Computed values

PET-MAD-S 1.6 (machine-learned potential) predicts that Ca₄Au₃Sb in I4/mmm has a K0 of 48 GPa.
BEEF-vdW predicts that Co₇Ni in Fm3̄m has a K0 of 203 GPa.
PET-OMat-S (machine-learned potential) gives CuMo₈ in I4/mmm (fixed TiMo₈ cell) a K0 of 199 GPa.
GGA-PBEsol predicts that Mg₂Hg₂SSe₃ in P3m1 (fixed Mg₂Cd₂SSe₃ cell) has a K0 of 55 GPa.